We ran HSE06 (relaxed in HSE06) on one N atom replacing one O atom in amorphous In-Ga-Zn oxide (In:Ga:Zn atomic ratio 2:3:1) (3-fold O site, pre-defect distances 1.84/1.85 Å to Ga and 2.16 Å to In) (remark: a learned potential made the glass; not checked against measurements, and a related check on crystals missed; the RPA puts such levels lower in energy; one site in one model) and found that its transition level below conduction band (+1/-1) is 1.41 eV.
We ran hybrid DFT (HSE06) on H interstitial defect in amorphous InGaZnO₄, cooling rate = 3 K/ps (sample #7, 168 atoms) (remark: a learned potential made the glass; not checked against measurements; the RPA puts such levels lower in energy) and found that its transition level below conduction band (+1/-1, between each charge's most stable site, counting only the hydride at -1) is -0.73 eV and its transition level below conduction band (+1/-1, between each charge's most stable site) is -0.45 eV.
When F on O's site in amorphous In-Ga-Zn oxide (In:Ga:Zn = 5:1:6) (at an O site originally bonded to Zn at 1.99 Å, In at 2.05 Å, Zn at 2.12 Å, In at 2.31 Å) is calculated with HISS (remark: a learned potential made the glass; not checked against measurements; one site in one model; includes a lasting rearrangement of the glass), the transition level below conduction band (+1/-1) is -1.02 eV.
We ran HSE06 (relaxed in HSE06) on one N atom replacing one O atom in amorphous In-Ga-Zn oxide (In:Ga:Zn atomic ratio 2:1:3) (O site, original bond lengths 1.78 Å (Ga), 1.88 Å (Zn), 1.97 Å (Zn)) (remark: a learned potential made the glass; not checked against measurements, and a related check on crystals missed; one site in one model) and found that its transition level below conduction band (+1/0) is 0.53 eV, its transition level below conduction band (0/-1) is 0.21 eV, its transition level above valence band (+1/-1) is 1.92 eV, its transition level above valence band (+1/0) is 1.76 eV and its transition level above valence band (0/-1) is 2.07 eV.
When an O vacancy in amorphous In-Ga oxide (In:Ga = 2:1) (180-atom sample no. 1) is calculated with DFT (r2SCAN) (remark: a learned potential made the glass; not checked against measurements; the RPA puts such levels lower in energy), the transition level below conduction band (+2/0, between each charge's most stable site) is -0.69 eV.
We ran hybrid DFT (HSE06) on interstitial O in amorphous In-Ga-Zn-O with an In:Ga:Zn atomic ratio of 5:1:3 (at a site where it rests at charge 0 as a peroxide ion, with O bonded to Zn at 2.02 Å, Zn at 2.03 Å, In at 2.40 Å, and O bonded to In at 2.13 Å, In at 2.14 Å) (remark: a learned potential made the glass; not checked against measurements, and a related check on crystals missed; a single hole may be bound too weakly; one site in one model; includes a lasting rearrangement of the glass) and found that its transition level below conduction band (0/-1) is 0.31 eV, its transition level below conduction band (-1/-2) is 1.13 eV, its transition level above valence band (0/-1) is 1.74 eV and its transition level above valence band (-1/-2) is 0.92 eV.
We ran HISS on substitutional Cl on the O site in amorphous In-Ga-O (In:Ga = 1:2) (at an O site originally bonded to Ga at 1.79 Å, Ga at 1.83 Å) (remark: a learned potential made the glass; not checked against measurements; one site in one model) and found that its transition level below conduction band (+1/-1) is 0.12 eV.
We ran DD-PBE0 on interstitial O₂ in a-In₂O₃ (cavity-adjacent position occupied in the 0 charge state by spin-triplet O₂, with a 2.54 Å In–O bond and the second O uncoordinated by metal) (remark: a learned potential made the glass; not checked against measurements, and a related check on crystals missed; one site in one model) and found that its transition level below conduction band (0/-2) is 0.41 eV, its transition level below conduction band (0/-1) is 0.66 eV and its transition level below conduction band (-1/-2) is 0.15 eV.
We ran DD-PBE0 on one N atom replacing one O atom in amorphous In-Ga-Zn oxide (In:Ga:Zn atomic ratio 4:1:1) (O site, d(In–O) = 2.11, 2.11, 2.11 Å in the defect-free cell) (remark: a learned potential made the glass; not checked against measurements, and a related check on crystals missed; one site in one model; may include the glass's own relaxation) and found that its transition level below conduction band (+1/-1) is 1.22 eV and its transition level above valence band (+1/-1) is 1.76 eV.
When interstitial O in amorphous In-Ga-Zn-O with an In:Ga:Zn atomic ratio of 1:1:2 (site forming a peroxide in charge state 0, one O bonded to two Ga (1.89 and 1.97 Å), the other to Zn (2.10 Å) and In (2.14 Å)) is calculated with HSE06 (relaxed in HSE06) (remark: a learned potential made the glass; not checked against measurements, and a related check on crystals missed; the RPA puts such levels lower in energy; one site in one model; includes a lasting rearrangement of the glass), the transition level below conduction band (0/-2) is 1.12 eV.
When one N atom replacing one O atom in amorphous In-Ga-Zn oxide (In:Ga:Zn atomic ratio 3:1:1) (O site, d(In–O) = 2.09, 2.12, 2.15 Å in the defect-free cell) is calculated with DFT (r2SCAN) (remark: a learned potential made the glass; not checked against measurements, and a related check on crystals missed; the RPA puts such levels lower in energy; one site in one model), the transition level below conduction band (+1/-1) is 0.27 eV.
When Cl_O in a-Ga₂O₃ (O site, d(Ga–O) = 1.86, 1.86, 1.91 Å in the defect-free cell) is calculated with DD-PBE0 (remark: a learned potential made the glass; not checked against measurements; one site in one model; the ion has left its site, so it's more like an interstitial near a neutral vacancy; includes a lasting rearrangement of the glass), the transition level below conduction band (+1/-1) is 0.46 eV.